{"compound": "cubic Y2O3", "space_group": "Ia-3", "system": "Sb on Y's site, charge 0, on the Y site with 6 O at 2.28 Å, atom: Sb with 6 O at 2.14 to 2.52 Å, part of the defect", "method": "HSE06 ΔSCF on r²SCAN geometries", "remark": "such values missed their lab check, which had only other elements", "Sb 3d core-level shift with respect to Sb_Y in the +2 charge state [eV]": -1.46}
{"compound": "ZrO₂:Yb (12.5 cat%) in the monoclinic P21/c phase with compensating V_O on 3.12% of sites", "system": "0 GPa, Zr₂₈Yb₄O₆₂ quasirandom supercell, single configuration", "method": "HSE06 on r²SCAN+rVV10 geometries", "remark": "not checked against measurements; 4f levels left out", "highest occupied level relative to that of the polar Pca2_1 phase, aligned at the anions [eV]": -0.03, "anion-aligned conduction band edge, with the polar Pca21 phase's conduction band edge as zero [eV]": -0.27}
{"compound": "the gas-phase dissociative ionization e⁻ + LuBr2 → LuBr⁺ + Br + 2 e⁻", "method": "B2GP-PLYP-D3(BJ)//ωB97X-D3(BJ)", "remark": "not checked against measurements", "thermodynamic threshold energy at 0 K [eV]": 10.73}
{"compound": "alpha-Al₂O₃", "space_group": "R3̄c", "system": "vacancy on the Al sublattice, net magnetization 3 μB (q = 0), 2 μB (q = -1)", "method": "DD-r²SCAN", "remark": "the spin is unsure; such values missed their lab check", "vertical emission energy for radiative electron capture at charge state 0 [eV]": 6.04, "vertical optical ionization energy, electron to the conduction band, initial charge state -1 [eV]": 9.13, "E_em for hole capture at q = -1 (vertical, if radiative) [eV]": 1.02, "vertical optical ionization energy, hole to the valence band, initial charge state 0 [eV]": 4.11}
{"compound": "Mo", "space_group": "Im-3m", "system": "W on Mo's site at the 1/2⟨111⟩ screw dislocation, Burgers vector 1/2⟨111⟩, line along ⟨111⟩, one defect per 8.1 Å of line", "method": "RPBE on PBEsol geometries", "remark": "the same calculation in r2SCAN missed its lab check in other metals; only the best place tried, as it's hardly bound or is repelled", "defect–dislocation binding energy, positive for attraction [eV]": 0.00}
{"compound": "OSG network (SiCOH) of composition Si₂₇C₁₈O₄₅H₅₄ with 1.5 silicon atoms per CH3 group", "system": "one H2O molecule, at the saddle point of the hop through one cell's limiting aperture, centered 1.61 Å from the closest atom of the undeformed glass, nearest contact H–O 2.07 Å", "method": "r²SCAN+rVV10", "remark": "the glass is a bond-switching model; a lower path may be missing", "net Bader charge on the molecule [e]": -0.01, "maximum bond length in the molecule [angstrom]": 0.971, "maximum displacement magnitude among the glass matrix atoms [angstrom]": 1.06, "glass strain energy [eV]": 0.16}
{"compound": "reaction Ru(cymene)(tmm)* → Ru(cyclo[C(C(CH3)2)CHCHC(CH3)CHCH])(tmm)* + H* on Ru(0001) precovered with 5.0 H per nm²", "system": "1.59 nm² cell, cymene: p-cymene, tmm: trimethylenemethane", "method": "rev-vdW-DF2", "remark": "this method missed its lab check on clean surfaces' barriers; the search may have missed a lower arrangement of the layer; any barrier to entering the layer is left out", "E_TS relative to the gas-phase reactant [eV]": -1.46}
{"compound": "CHCC_ad → CH_ad + C2_ad step on the CoSi(100) slab", "method": "non-spin-polarized r²SCAN+rVV10//rev-vdW-DF2 in VASP", "remark": "the same calculation in rev-vdW-DF2 missed its lab check; these minima needn't be the lowest", "forward activation energy from the local minimum immediately preceding the transition state [eV]": 1.022, "activation energy for the back reaction from the local minimum just after the saddle point [eV]": 0.506}
{"compound": "4H-SiC", "space_group": "P63mc", "system": "Ta on C's site, on the 2a site with 4 Si neighbours at a mean 1.89 Å", "method": "HSE06", "d_min(Ta–Si), q = 0 [angstrom]": 2.26, "off-center distance of the Ta dopant, charge state 0 [angstrom]": 1.02, "d_min(Ta–C), q = -1 [angstrom]": 2.26, "off-center distance of the Ta dopant, charge state -1 [angstrom]": 0.98}
{"compound": "gaseous MoOCl2(NMe3)", "system": "name: dichlorooxo(trimethylamine)molybdenum", "method": "ωB97M-V//ωB97X-D3(BJ)", "remark": "not checked against measurements; a ground state's spin is unsure", "IE_ad [eV]": 7.18}
{"compound": "AuAl₂", "space_group": "Fm3̄m", "system": "Al antisite on the Au site", "method": "r²SCAN + dilute-defect thermodynamics", "remark": "not checked against measurements", "effective formation energy at 300 °C in the stoichiometric crystal [eV]": 1.41, "apparent defect formation energy at 300 °C, 0.2 at.% excess Al [eV]": 0.00, "apparent defect formation energy at 300 °C, 0.2 at.% excess Au [eV]": 2.82}
{"compound": "AlN", "system": "O interstitial, neutral defects, 1 × 10²⁰ cm⁻³, 300 K, RTA", "method": "PBEsol (partly with r²SCAN force constants) + T-matrix and Boltzmann transport", "remark": "the same calculation in r2SCAN missed its lab check", "frequency up to which the spectral thermal conductivity integrates to 50% of κ_lat [THz]": 3.6, "phonon mean free path ℓ at which the normalised accumulated κ is 50% [nm]": 340}
{"compound": "amorphous multicomponent oxide with In, Ga and Zn cations in a mole ratio of 5:1:3", "system": "Zn atom (bonded to 5 O at 1.99 to 2.14 Å), defect-free quenched configuration #3", "method": "r²SCAN with semicore states", "remark": "such values missed their lab check; a learned potential made the glass", "C_Q(⁶⁷Zn) [MHz]": 18.1}
{"compound": "H-passivated Si(110)", "system": "reaction GaCl3(g) + H* → GaCl2* + HCl(g) (exchange with a surface group; the two bonds swap partners) at a surface Si atom, 1.25 nm² supercell", "method": "RPBE//r²SCAN+rVV10", "remark": "not checked against measurements; a higher saddle may lie on the way; other bonds change too", "E_a (relative to the adsorbed state) [eV]": 1.52, "relative energy of the transition state (zero = separated reactants) [eV]": 1.71, "backward barrier from the adsorbed products [eV]": 0.93, "E_a,overall incl. desorption (largest energy increase from any state to a later one) [eV]": 1.71}
{"compound": "isolated Cu adatom on Cu(111) biaxially compressed by 1.5%", "method": "r²SCAN+rVV10", "closest Cu separation at the energetically most favourable adsorption site [angstrom]": 2.35, "vertical distance above the outermost atom of the clean surface, at the minimum-energy site [angstrom]": 1.83, "Bader charge q in the most favorable site [e]": 0.06, "abs(m_s) of the adatom from Hirshfeld partitioning, lowest-energy adsorption site [μB]": 0.00, "ΔE_hcp-fcc [eV]": 0.013}
{"compound": "monomeric trimethylaluminum on bare TaC(100)", "system": "intact molecule, surface coverage 0.78 nm^-2", "method": "r²SCAN+rVV10", "remark": "this method missed its lab check", "E_ads (vs. ½ Al2Me6) [eV]": -1.66}
{"compound": "the gas-phase reaction RuCp2 + C6H5OH → Ru(OC6H5)Cp + CpH", "system": "second reactant: a molecular model of a phenolic hydroxyl; surface modeled: an oxidised carbon mask, or a resist", "method": "ωB97X-D3(BJ)", "newly formed H–C bond distance in product 2 [angstrom]": 1.11, "Mayer bond order between the newly bonded H and C atoms in the second product": 0.92}
{"compound": "adsorbed Ta[N(CH₃)₂]5 on the silicon-terminated (101̄2) surface of TaSi₂", "method": "optB88-vdW//rev-vdW-DF2", "remark": "the same calculation in rev-vdW-DF2 missed its lab check on binding energies", "harmonic Gibbs free energy of adsorption at 10 Pa and 200 °C [eV]": 0.26, "harmonic Gibbs free energy of adsorption at 10 Pa and 300 °C [eV]": 0.55, "harmonic Gibbs free energy of adsorption at 10 Pa and 400 °C [eV]": 0.84}
{"compound": "gaseous SiHClBr2", "system": "name: dibromochlorosilane", "method": "binary-encounter-Bethe (BEB) theory on Hartree-Fock orbitals with an ωB97M-V threshold", "remark": "not checked against measurements", "total electron-impact ionization cross section Q_ion(12 eV) [Å²]": 0.163, "total electron-impact ionization cross section Q_ion(15 eV) [Å²]": 1.85, "total electron-impact ionization cross section Q_ion(20 eV) [Å²]": 5.39, "total electron-impact ionization cross section Q_ion(30 eV) [Å²]": 9.86, "total electron-impact ionization cross section Q_ion(50 eV) [Å²]": 13.1, "total electron-impact ionization cross section Q_ion(70 eV) [Å²]": 13.5}
{"compound": "amorphous In-Ga-Zn oxide (In:Ga:Zn = 2:2:1)", "system": "O atom (bonded to 1 In and 2 Ga; 3.56 Å from the defect) at interstitial H (charge -1; as H on metal; nearest metals Ga at 1.6 Å, Ga at 2.4 Å, Zn at 2.5 Å, Zn at 3.0 Å and In at 3.5 Å)", "method": "HSE06 on r²SCAN geometries", "remark": "such values missed their lab check; a learned potential made the glass; usually not the lowest form at this charge; includes a lasting rearrangement of the glass", "¹⁷O NMR quadrupolar coupling parameter C_Q [MHz]": 6.33}
{"compound": "monoanion [Ag(SO₄)(H₂O)₃]⁻ in water solution", "system": "tetrahedral, singlet, ligand bound by 1 sulfuryl O; ligand, in any protonation state: sulfate", "method": "ωB97M-V/SMD//B3LYP-D4 with 12 explicit outer waters", "summed IAO partial charge of the outer waters [e]": -0.08}
{"compound": "Ne–Ne pair (neutral atoms, isolated)", "system": "energy: CM frame, scattering: classical, potential: repulsive part, state: lowest found", "method": "scalar-relativistic PBE0", "remark": "the same calculation in r2SCAN missed its lab check on noble gases' repulsion below 80 eV", "cross section for momentum transfer at an energy of 100 eV [Å²]": 2.03, "cross section for momentum transfer at an energy of 300 eV [Å²]": 0.952, "cross section for momentum transfer at an energy of 1000 eV [Å²]": 0.411, "cross section for momentum transfer at an energy of 3000 eV [Å²]": 0.158}
{"compound": "GaAl7N8", "space_group": "Cm", "system": "La on Ga's site, an ordered alloy", "method": "DD-RSH-CAM", "most positive stable charge state [e]": 2, "lowest value of q among the stable charge states [e]": 0.00}
{"compound": "interstitial O in amorphous Ga-Zn oxide (Ga:Zn = 1:1)", "system": "charge 0, as a peroxide ion, with O bonded to Zn at 2.10 Å, Ga at 2.25 Å, Ga at 2.27 Å, Zn at 2.34 Å, and O bonded to Zn at 1.98 Å, Zn at 2.06 Å, Zn at 2.06 Å", "method": "r²SCAN", "remark": "a learned potential made the glass", "O–O bond distance [angstrom]": 1.497, "highest defect-mode frequency in the harmonic, fixed-host approximation [cm⁻¹]": 806, "mean Bader charge on those oxygen atoms [e]": -0.73}